Formula; Space group; Theory; Remark; Static permittivity
monoclinic BaCa3Au2O4Cl2; Pm; GGA-PBEsol; -; 9.7
monoclinic Ba4Sr2N3H3; C2/m; GGA-PBEsol; -; 20.0
FrRbK2Br3Cl; Pm; GGA-PBEsol; -; 5.9
hexagonal Li2Ba2PSb; P-6m2; GGA-PBEsol; doubtful; 28.6